low-density amorphous InGaZnO4 (5.53 g/cm³), Ga atom (bonded to 4 O; 2.88 Å from the defect) at an O vacancy holding one H (charge +1; as H on metal; the missing O was bonded to 2 In and 1 Ga; nearest metals In at 2.1 Å, In at 2.2 Å, Ga at 2.9 Å, Zn at 3.8 Å and Zn at 4.1 Å) by LAK on r²SCAN geometries (remark: such values missed their lab check; a learned potential made the glass) -> ⁷¹Ga C_Q 28.7 MHz